Calculated properties

| Crystal | Space group | System | Theory | Computed band gap E_g [eV] | lab value |
|---|---|---|---|---|---|
| tetragonal beta-bismuth trioxide | - | - | GGA-PBEsol | 1.35 | band gap 2.58 eV (β, tetragonal) |
| Hf₂GeSi₃N₈ | Pm | - | GGA-PBEsol | 2.18 | - |
| InGa₃Sb₂As₂ | Amm2 | - | WC | 0.00 | - |
| NaSi₂N₃ (110) | Cmc2₁ | film thickness 4.8 Å | HSE06@PBE | 3.92 | - |
| WSeTe | P3̄m1 | 2D sheet, 2 monolayers | PBE+D3(BJ) | 1.08 | - |
| Si₃GeSn₂ (100) | I4̄m2 | H-capped slab of thickness 8.3 Å | GLLB-SC | 1.41 | - |
| Mg3P2 | Pn-3m | - | GGA-PBEsol | 0.98 | Mg3P2 (Ia-3): band gap 1.6 eV (approximate value) |
| boron nitride | Fmm2 | 2D sheet, 1L | HSE06@PBE | 5.64 | BN (hexagonal, P63/mmc): band gap 5.9 eV (monolayer, 298 K, approximate value) |
| HZO (010) | P2₁/m | film thickness 3.6 Å | PBE0@PBE | 6.21 | - |
| K2ReI3Cl3 | Fmm2 | - | HSE | 2.18 | - |
| CaFCl (112̄0) | P6₃/mmc | film thickness 9.8 Å | HSE06@PBE | 6.38 | - |
| α-germanium monotelluride | - | - | HSE06@PBE | 0.61 | optical gap 0.5 eV |
| Sn₃Ge₅S₄Se₄ | Pm | 2D sheet, 1L | rev-vdW-DF2 | 0.78 | - |
| PdNiGe2 | Pmc21 | (010) surface, 6.0 Å film | r²SCAN | 0.00 | - |
| CoAgCu₂ | P6̄m2 | - | vdW-DF-C09 | 0.00 | - |
| Ti6C5N | C2/m | - | LDA | 0.00 | - |